First-principles data

At the GGA-PBEsol level, hexagonal Pt3Pd (space group P6_3/mmc) shows an electronic DOS in a window of about ±0.2 eV centered on the Fermi energy of 1.867 states/eV per atom, a Voigt–Reuss–Hill shear modulus of 61.76 GPa, an E_VRH of 171.9 GPa, a second-order elastic constant C11 of 409.3 GPa, a second-order elastic constant C12 of 218.6 GPa and a second-order elastic constant C13 of 188.8 GPa.

At the GGA-PBEsol level, trigonal Ta4Nb4CN3 (space group P3m1) shows an electronic DOS in a window of about ±0.4 eV centered on the Fermi energy of 0.391 states/eV per atom.

According to HSE, tetragonal YRh2GaSi (space group P4/nmm) has an electronic DOS in a window of about ±0.2 eV centered on the Fermi energy of 0.469 states/eV per atom.

At the GAM level, the (1 0 0) tetragonal ErPdAsP surface (space group P4/nmm) (film 3.9 angstroms in thickness) shows a WF of 4.13 eV.

According to HSE, Pb3CdSnS5 (space group R3m) has a theoretical energy band gap of 0.80 eV.

According to r2SCAN+rVV10, the (1 0 0) tetragonal Sc4SiPS2 surface (space group I-4m2) (film 5.2 angstroms in thickness) has a WF of 3.58 eV.

According to GGA-PBEsol, Zr at the Al position (site 2 of 2) in D022 vanadium trialuminide (space group I4/mmm) (16.7% Zr-doped) has an electronic DOS in a window of about ±0.4 eV centered on the Fermi energy of 0.650 states/eV per atom.

According to EV93, the (110) surface of MgSc3Zn (space group Cmcm) (9.1 Å film) has a WF of 2.99 eV.

According to GGA-PBEsol, the (1 1 0) cubic americium phosphide surface (space group Fm-3m) (film 6.0 angstroms in thickness) has a specific surface energy of 1.43 J/m2.

According to r²SCAN, As substituting for S (4-fold site) in Sc2MnS4 (space group C2/m) (1 in 16) has a lattice parameter a of 13.53 Å, a b-axis length of 3.688 Å, a c-axis length of 6.413 Å, a mean dopant-site bond length (CN = 4) of 2.623 Å and a volume change per atom of -0.076 %.

According to GGA-PBEsol, the (1 0 0) orthorhombic KScRu2O6 surface (space group Imm2) (film 11.3 angstroms in thickness) has a magnetic moment per atom of 0.06 Bohr magnetons per atom.

At the GGA-PBEsol level, stannite copper cadmium germanium sulfide shows an enthalpy of formation of -0.45 eV/atom.

At the r2SCAN+SOC level, a neutral missing Pd atom in trigonal ScPd2AgGa2 (space group P-3m1) (36-atom supercell, elemental reference states) shows a formation energy of 1.71 eV.

According to GGA-PBEsol, a neutral O interstitial in RuNi3Si4 (space group R3) (32-atom cell) (remark: doubtful: this method may have relaxed the cell to another structure than the given one) has an electronic DOS in a window of about ±0.4 eV centered on the Fermi energy of 0.280 states/eV per atom.

At the PBEsol+D3 level, a 2D form of ε-indium monoselenide (3L) shows a valence band maximum below the vacuum level of 5.52 eV.

At the r²SCAN level, Si at the Sb position in cubic Ba2MgSbO6 (space group Fm-3m) (1 out of 4) (remark: doubtful: the average over energy may be far from the value at the Fermi level itself, and can even change the other way) shows an electronic DOS in a window of about ±0.4 eV centered on the Fermi energy of 0.606 states/eV per atom.